Calculated properties

At the r2SCAN+rVV10 level, Li2Mg3C9Cl8 (P-3m1) shows an average volume per atom of 16.5 Å^3/atom.
According to GGA-PBE, Ta2VCo2Si3 (Cmcm) has a crystallographic density Dx of 9.47 g/cm3, a decomposition energy ΔEd (compound minus competing phases) of 90 meV atom⁻¹, a cohesive energy of the solid of 6.26 eV per atom and a DOS at the Fermi level of 0.63 per eV per atom.